1. ClF3 adsorbate on the (110) face of chlorinated rutile TiO2, 2.6 terminal Cl/nm² and 2.6 bridging Cl/nm², coverage 0.87 per nm², reacted: split into F2Cl (on Cl) and F (on Ti), 1 Cl-F bond opened: r2SCAN+rVV10 (remark: not checked against measurements; depends on the slab's thickness; other products may be lower) reactive adsorption energy from the gas (negative if exothermic) -1.65 eV
2. tetragonal Mg2Rh5GeB2 (P4/mbm, tetragonal), r²SCAN geometry: PBEsol mean Fermi velocity 4.63 ×10⁵ m/s
3. gas-phase reaction GaMe2(NHMe) → GaHMe2 + HN=CH2: PBE0-D3(BJ) (remark: not checked against measurements; the saddle lies below the separated products) activation enthalpy at 298 K (one step) 159.9 kJ/mol, activation entropy at 298 K and 1 bar (one step) -15 J/(mol K)
4. gas-phase protolysis IrCp(CO)2 + HI → IrI(CO)2 + CpH: PBE0-D3(BJ)//ωB97X-D3(BJ) (remark: the same calculation in ωB97M-V missed its lab check on activation energies) activation enthalpy at 298 K (from separated reactants, singlet path) 93.5 kJ/mol
5. P-3m1 Pt2Al3(01-12) with one adsorbed C atom per cell, 151 Å² surface cell: r2SCAN + Boltzmann transport (remark: this method missed its lab check on pure metals) diffuseness 1 - p of electron scattering (share of drift momentum lost, 0 if specular) 0.846, added resistivity times thickness per surface of a thick film (averaged over current directions) 24.43 μΩ cm nm, added resistivity times thickness per surface of a thick film (current along [2-1-10]) 20.27 μΩ cm nm, added resistivity times thickness per surface of a thick film (current along [01-1-1]) 28.58 μΩ cm nm, diffuse-scattering cross-section per defect 49.4 Å², rise in resistivity times thickness over the clean surface's, scaled to one defect per nm² 14.26 μΩ cm nm
6. Pd2Al3 (P-3m1), randomly placed Al atoms on Pd sites, 6.0 per 100 lattice sites, or 15% of the Pd sites: LDA on PBEsol geometries density of states at the Fermi level 0.22 states/(eV atom)
7. amorphous In-Ga-Zn-O (In:Ga:Zn = 4:2:3), O atom (bonded to 3 In and 1 Ga at 1.90 to 2.29 Å), defect-free quenched configuration #6: LAK on r2SCAN geometries (remark: such values missed their lab check; a learned potential made the glass) quadrupole coupling C_Q of ¹⁷O 3.57 MHz
8. Ru(0001), with a quarter layer of O in hcp hollows (2×2) versus methylated amorphous SiO2 (a model of SiOCH), with 2.8 Si-CH3 and 1.4 OH per nm², initial uptake of tricarbonyl(2,3-dimethylbutadiene)ruthenium with no inhibitor, precursor at 10 Pa: transition-state theory on r2SCAN+rVV10 (no better than guessing on published processes) (remark: this method missed its lab check on sticking probabilities; first steps on ideal surfaces, not a film's selectivity; one patch of a glass that a learned potential made; the slab may have a lower form; this approach missed its lab check on selectivity; uptake on O-covered Ru may be too high; uptake on SiOCH may be too low) log10 of the uptake rate on O-covered Ru over that on SiOCH (150 °C) 13.3
9. a-SiO2 with a surface OH coverage of 4.1 per nm², reaction O-H* + SiH3Me → O-SiH2Me* + H2 (SiH3Me = methylsilane), surface cell area 1.45 nm²: r2SCAN+rVV10 (remark: this method missed its lab check on barriers; one patch of a glass that a learned potential made; the slab has a lower form) activation barrier (from the adsorbed state) 1.49 eV, transition-state energy (relative to the separated reactants) 1.01 eV
10. a-Ga2O3, O atom (bonded to 3 Ga; 3.93 Å from the defect) at interstitial H (charge -1; as a hydroxyl; nearest metals Ga at 2.4 Å, Ga at 2.4 Å, Ga at 2.8 Å, Ga at 3.0 Å and Ga at 3.3 Å): HSE06 on r2SCAN geometries (remark: such values missed their lab check; a learned potential made the glass; metals trap two of the electrons, and in HSE06 such forms are almost never as stable as charge +1; includes a lasting rearrangement of the glass) quadrupole coupling C_Q of ¹⁷O 6.84 MHz
11. Sc-doped wurtzite AlN with Sc on 41.7% of cation sites, film orientation (0001), -3% biaxial strain, Al28Sc20N48 simulation cell, one quasi-random structure: r2SCAN+rVV10 (remark: this method missed its lab check) optical permittivity perpendicular to c 5.12, optical permittivity along c 5.32
12. hydroxylated α-Al2O3(0001) surface (15.3 bridging OH nm⁻²), reaction O-H* + TaCl5 → O-TaCl4* + HCl (first ligand exchange), 1.37 nm² supercell: transition-state theory on RPBE//r2SCAN+rVV10 (remark: r2SCAN+rVV10 missed its lab check on barriers; a lower path may exist) log10 of the rate constant of crossing the barrier in s⁻¹ (from an intermediate, 100 °C) 6.3, log10 of the rate constant of crossing the barrier in s⁻¹ (from an intermediate, 200 °C) 7.8, log10 of the rate constant of crossing the barrier in s⁻¹ (from an intermediate, 300 °C) 8.7